Calculated properties

tetragonal RaBaCuScO3Te [P4/nmm, #129], (001) slab by r2SCAN+rVV10 (remark: about 1.0 eV more on a face of like energy) -> semilocal electron affinity χ = E_vac − EC 0.64 eV, depth of the valence band maximum below the vacuum level in semilocal DFT 2.04 eV
Ca3MnN3 [R-3] by r2SCAN -> shear modulus G 55 GPa, Young modulus 137 GPa
orthorhombic FeCo2B [Pnma, #62] by r2SCAN -> crystallographic density Dx 8.05 g cm⁻³, decomposition energy ΔEd (compound minus competing phases) 74 meV atom⁻¹, cohesion energy 5.26 eV/atom, density of states at the Fermi level 0.59 per eV per atom
monoclinic Y3SiTe2 [C2/m, #12], (131) slab by RPBE -> adsorption energy of intact N2 (RPBE) -0.24 eV
hexagonal Na5CuP2 [P63/mmc, #194], neutral point defect V_Cu by r2SCAN -> vacancy-induced change in total magnetic moment 0.00 μB
orthorhombic Ba2Nb2O7 [Cmc21, #36] by r2SCAN+rVV10 -> enthalpy of formation -3.24 eV/atom
PaPt5Si [P4/mmm] by r2SCAN -> volume per atom 16.9 A^3/atom
tetragonal Na2Th8(CN2)5N8 [I4/mmm, #139] by r2SCAN -> calculated VBM–CBM gap 1.62 eV